thermal ALD of IrSi on Si-terminated IrSi(011) (axes b < a < c) from IrF6, then SiHCl3, then H2, doses: 10 Pa for 2 s then 100 Pa for 10 s then 100 Pa for 10 s, with 5 s purges by a mean-field microkinetic model on optB88-vdW//rev-vdW-DF2 (worse than guessing on published processes) (remark: this model missed its lab check; saturation is unsure, as dense layers rebuild the surface; no growth of IrSi; that may be false, as this functional puts deposition too far uphill) -> net Ir growth per cycle (100 °C) 0.00 atoms/nm², net Si growth per cycle (100 °C) 0.00 atoms/nm², net Ir growth per cycle (200 °C) 0.066 atoms/nm², net Si growth per cycle (200 °C) 0.00 atoms/nm²
Na–Ca pair (neutral atoms, isolated), lowest electronic state found, relative to the separated-atom limit by scalar-relativistic r2SCAN (remark: not checked against measurements) -> interaction energy (2.6 Å apart) 0.608 eV, interaction energy (2.8 Å apart) 0.184 eV, interaction energy (3 Å apart) -0.092 eV, interaction energy (3.25 Å apart) -0.283 eV
solid Ga2(C2H7N2)2H4 (C2H7N2 has SMILES CN(C)[NH-]), molecular crystal, space group Cc, 2 formula units per primitive cell by rev-vdW-DF2 (remark: this method missed its lab check on differences between like compounds; melting and decomposition are ignored; this method overstates metal-organics' vapor pressures, on average over tenfold; this functional's sublimation energies depend on the pseudopotentials) -> log10 of the vapor pressure in Pa (25 °C) -0.1, log10 of the vapor pressure in Pa (75 °C) 2.2, log10 of the vapor pressure in Pa (125 °C) 3.9, sublimation temperature at a vapor pressure of 1 Torr 346 K
a 5-layer stack of GaS in AbbA BccB CaaC AbbA BccB stacking, sites lettered from the bottom, anions in capitals by DFT (LDA) (remark: not checked against measurements) -> mean electrostatic potential at layer 2's atoms minus layer 1's (from the bottom) -17.5 mV, mean electrostatic potential at layer 3's atoms minus layer 2's (from the bottom) -22.8 mV, mean electrostatic potential at layer 4's atoms minus layer 3's (from the bottom) -23.3 mV, mean electrostatic potential at layer 5's atoms minus layer 4's (from the bottom) -28.5 mV
α-cristobalite SiO2(101) slab terminated by 4.9 single Si–OH groups per nm² of surface, etch step (*O)3Si(SH) + HF(g) → (*O)2SiF(SH) + *OH (HF breaking the Si-O back bond), 1.63 nm² supercell by r2SCAN+rVV10 (remark: charges from the smooth valence density) -> total Bader charge of the atoms that came from the gas (with the products adsorbed) -0.14 e
gaseous RhCl2I by ωB97X-D3(BJ) -> dipole moment 0.24 D
a-MgAl2O4, reaction Mg-O + H2O → Mg-OH + H-O of one molecule with one Mg-O bond, for cleavage of one typical Mg–O bond of length 2.08 Å, Mg center bound to 5 O, departing O bound to 1 Al and 3 Mg, angles at O of 89°, 109° and 128° to the bond by PBE0-D3(BJ) on r2SCAN+rVV10 geometries (remark: not checked against measurements; a learned potential made the glass; other bonds change too; the search is unsure in glasses with a metal) -> energy of the molecule beside the bond before it reacts (relative to the free gas and the empty glass) 0.38 eV
a Ga dangling bond (backed by three N) with Ge in place of the Ga near the interface of Al2SiO5 on GaN(0001), 0.8 Å into the GaN from interface 1, the Ga face, (0001), of GaN against Al2SiO5 by DFT (r2SCAN) (remark: one site in one model; shallow levels aren't counted) -> stable charge with the Fermi level at the VBM of GaN 2 e, stable charge with the Fermi level at the CBM of GaN 0.00 e
C at the coincidence interface of Rh(111) with bcc Ta(110), one solute atom per 0.75 nm², matched at 6:5 surface cells, rotated by 19.5°, Ta strained by -0.4% and -2.4% by DFT (r2SCAN) (remark: not checked against measurements; an idealized interface, with no sites tried inside the Ta; the host has moments that may be an artifact; the conductor would break within itself first) -> free-surface segregation energy from an interstitial site in bulk Rh (negative if bound) (solute on the Ta fracture surface) -2.20 eV
antipolar orthorhombic (Pbca) ZrO2 with La on 6.25% of the cation sites and compensating vacancies on 1.56% of the O sites, with the dopants filling adjacent cation planes in turn, normal to the polar phase's b axis, Zr30La2O63 periodic cell, no epitaxial constraint, relaxed lattice by r2SCAN+rVV10 (remark: not checked against measurements) -> shortest edge of the pseudocubic cell 5.064 Å, middle edge of the pseudocubic cell 5.126 Å, longest edge of the pseudocubic cell 5.286 Å
gaseous NFCl2, name: dichlorofluoroamine by ωB97M-V//ωB97X-D3(BJ) (remark: not checked against measurements) -> adiabatic ionization energy 10.22 eV, vertical electron affinity 0.35 eV, adiabatic electron affinity (the anion is in loosely held pieces) 2.27 eV
a-In–Ga–Zn–O with cation ratio In:Ga:Zn = 4:1:1, O atom (bonded to 2 In and 1 Ga at 1.86 to 2.20 Å), defect-free, melt-quenched sample 4 by r2SCAN with semicore states (remark: such values missed their lab check; a learned potential made the glass; the sign means little, as η is near 1) -> quadrupole coupling C_Q of ¹⁷O -5.41 MHz
amorphous In-Zn oxide (In:Zn = 1:5), Zn atom (bonded to 5 O; 3.68 Å from the defect) at an O vacancy (charge 0; the missing O was bonded to 4 Zn; nearest metals Zn at 1.5 Å, Zn at 1.8 Å, Zn at 2.0 Å, Zn at 2.4 Å and Zn at 3.2 Å) by HSE06 on r2SCAN geometries (remark: such values missed their lab check; a learned potential made the glass) -> quadrupole coupling C_Q of ⁶⁷Zn -23.7 MHz
gas-phase reaction SiMe3Cl + H2O → SiMe2Cl(OH) + CH4 by ωB97M(2)//PBE0-D3(BJ) -> reaction enthalpy at 298 K -104.2 kJ/mol
PF3 adsorbed on Ni-terminated δ-Ni2Si(100) (axes b < a < c) by optB88-vdW//rev-vdW-DF2 (remark: the same calculation in rev-vdW-DF2 missed its lab check on binding energies) -> harmonic free energy of adsorption at 10 Pa (200 °C) -0.36 eV, harmonic free energy of adsorption at 10 Pa (300 °C) -0.11 eV, harmonic free energy of adsorption at 10 Pa (400 °C) 0.13 eV
reaction of Ge(SiH3)(OH)2–SiH3 (model compound for SiGe) with HF and the H3O⁺ ion that cleaves the Ge–Si linkage in water, 1 M pre-complexed etchant, +3 explicit H2O, associative route by LC-ωPBE-D3(BJ)/SMD//B3LYP-D4 (remark: this method missed its lab check; in ωB97M-V/SMD it lies below a neighboring minimum, so is no barrier from that side) -> Gibbs energy of the second transition state relative to the separated reactants (Ge-Si breaks and H transfer, 25 °C) 174.0 kJ/mol, Gibbs energy of the third transition state relative to the separated reactants (2 H transfers, 25 °C) 166.9 kJ/mol
one ruthenium adatom on a 1×1 commensurate cobalt overlayer two atomic layers thick on Cu(111) by transition-state theory on PBEsol (remark: not checked against measurements; the added element's arrangement is assumed) -> rate per path of hopping in the easiest direction (25 °C) 2.2e+10 s⁻¹, rate per path of hopping in the easiest direction (100 °C) 5.6e+10 s⁻¹
In(C6H8N3O2)(H2O)3²⁺ (aq), octahedral, singlet, ligand bound by 1 amine N, 1 carboxyl O and 1 ring N, protonated at ring N; ligand, in any protonation state: L-histidinate by ωB97M-V/SMD//B3LYP-D4 with no outer waters -> HOMO energy -9.280 eV, LUMO energy (may be a diffuse state) 0.087 eV, continuum solvation energy -969.2 kJ/mol, dipole moment (about the center of mass) 22.03 D
gaseous Zr(NH2)(NMe2)2⁻, singlet, anion of: amidobis(dimethylamido)zirconium by ωB97X-D3(BJ) -> Hirshfeld charge on the Zr atom 0.10 e, Hirshfeld charge on the amido ligand -0.34 e, Hirshfeld charge on each dimethylamido ligand -0.38 e
HN(CH3)2(ads) → N(CH3)2(ads) + H(ads) on RhAl(110) with mixed Al/Rh termination by optB88-vdW//rev-vdW-DF2 (remark: not checked against measurements) -> reaction energy (each species adsorbed separately) 0.15 eV
CoCl surface species on a CoSi2(111) slab with silicon termination by rev-vdW-DF2 -> shortest bond from adsorbate Co to surface Si 2.24 Å, shortest bond from adsorbate Co to surface Co 2.50 Å, shortest bond from adsorbate Cl to surface Si 2.27 Å, Co-Cl bond length within the adsorbate 2.30 Å
single W adatom at an A step (with a square microfacet) of Pt(111) by DFT-PBEsol (remark: the same calculation in r2SCAN+rVV10 missed its lab check on metal adatoms; the adatom is metastable, as it's lower once it enters or rearranges the surface) -> adsorption energy at the step's foot, from the free atom (negative if bound) -8.642 eV
a-In–Ga–Zn–O with cation ratio In:Ga:Zn = 1:3:2, 15 O atoms (those within 4 Å of the defect) at an O vacancy holding one H (charge +1; as H on metal; the missing O was bonded to 1 In and 2 Ga; nearest metals Ga at 1.9 Å, Ga at 1.9 Å, In at 2.7 Å, Zn at 3.4 Å and In at 3.5 Å) by DFT (r2SCAN) (remark: not checked against measurements; a learned potential made the glass; without the cell's charged background, about 0.2 eV higher per unit of positive charge) -> mean initial-state O 1s binding-energy shift (relative to the same atoms without the defect) 0.13 eV
InGaZnO4 (amorphous, low density, 4.75 g/cm³), Zn atom (bonded to 4 O; 3.49 Å from the defect) at interstitial H (charge +1; as a hydroxyl; nearest metals Ga at 2.5 Å, In at 2.8 Å, In at 2.9 Å, In at 3.0 Å and In at 3.0 Å) by LAK on r2SCAN geometries (remark: such values missed their lab check; a learned potential made the glass; includes a lasting rearrangement of the glass) -> quadrupole coupling C_Q of ⁶⁷Zn 17.0 MHz
gas-phase dissociation MnCp(NH2) → MnCp + NH2 by B2GP-PLYP-D3(BJ)//ωB97X-D3(BJ) (remark: not checked against measurements) -> bond dissociation energy at 0 K 3.24 eV
CH3CH(CH3)NCHCHNC(CH2)CH3 adsorbed on Al/Co-terminated CoAl(110) by rev-vdW-DF2 -> shortest bond from adsorbate C to surface Co 2.01 Å, shortest bond from adsorbate C to surface Al 2.37 Å, shortest bond from adsorbate H to surface Co 1.73 Å, shortest bond from adsorbate N to surface Al 1.92 Å, shortest bond from adsorbate N to surface Co 2.01 Å, C-H bond length within the adsorbate 1.18 Å
fluorinated bixbyite In2O3(111), with 3.4 bridging F per nm², after replacing 1.1 O per nm² by 2 F each, 1.78 nm² cell by HSE06//r2SCAN+rVV10 -> shift of the vacuum level from the unmodified surface (against the potential deep in the slab) 0.02 eV
YPtSn (space group Pnma), DFT-r2SCAN optimised structure, b_0 < a_0 < c_0 by PBEsol + Boltzmann transport with a constant mean free path (remark: the same calculation in r2SCAN missed its lab check; so anisotropic that a polycrystal's value can lie far from the mean) -> apparent carrier density from the size of the mean Hall coefficient at 295 K 3.18 ×10²² cm⁻³, Hall mobility at 295 K per nm of mean free path 1.05 cm²/(V s)
Pd–Ir pair (neutral atoms, isolated), lowest electronic state obtained, classical binary collision, repulsive part of the potential only, palladium on iridium at rest, incident energy in the lab frame by scalar-relativistic r2SCAN (remark: not checked against measurements) -> nuclear stopping cross section (at 155 eV) 361 eV Å², nuclear stopping cross section (at 466 eV) 725 eV Å², nuclear stopping cross section (at 1554 eV) 1440 eV Å², nuclear stopping cross section (at 4661 eV) 2470 eV Å²
Fe substituting for Se in free-standing monolayer 2H-MoSe2 by hybrid DFT (HSE06) (remark: such values missed their lab check) -> transition level above valence band (+1/0) 0.63 eV, transition level below conduction band (+1/0) 1.34 eV, transition level relative to the vacuum level (+1/0) -5.09 eV, transition level above valence band (0/-1) 1.48 eV, transition level below conduction band (0/-1) 0.49 eV, transition level relative to the vacuum level (0/-1) -4.24 eV
a-In–Ga–Zn–O with cation ratio In:Ga:Zn = 2:1:3, Zn atom (bonded to 3 O; to 4 O without the defect; 1.68 Å from the defect) at an O vacancy (charge 0; the missing O was bonded to 2 In and 1 Zn; nearest metals Zn at 1.7 Å, In at 1.9 Å, In at 2.1 Å, In at 3.3 Å and Zn at 3.5 Å) by HSE06 on r2SCAN geometries (remark: such values missed their lab check; a learned potential made the glass; it may ionize in a larger cell) -> quadrupole coupling C_Q of ⁶⁷Zn -21.3 MHz
gaseous MoF2(OH)⁻, triplet, anion of: difluoro(hydroxo)molybdenum by ωB97M-V//ωB97X-D3(BJ) (remark: a ground state's spin is unsure) -> electronic energy of the quintet relative to the triplet 0.06 eV